PBEsol ΔSCF on r²SCAN+rVV10 geometries predicts that a C atom (in C7H9O2Si; bonded to 3 H and O) of the adsorbed product of the step O-SiPh(OMe)2* + H2O → O-SiPh(OH)(OMe)* + MeOH (earlier: SiPh(OMe)3 binds at O-H and loses OMe as MeOH) on α-cristobalite SiO2(101) surface with 4.9 single silanol groups per nm² (coverage 0.61 × 10¹⁴ cm⁻²) (remark: its lab check passed, but had no case like this; the product may have lower forms) has a C 1s binding energy (referenced to the vacuum level of the adsorbate-free surface, calibrated to one measured line) of 291.90 eV.